[r2SCAN] tetragonal yttrium tin germanide (Y2SnGe2) (P4/mbm): formation energy = -0.77 eV/atom
[r2SCAN] tetragonal intermetallic LaPt2Ag2 (I4/mmm): formation energy = -0.62 eV/atom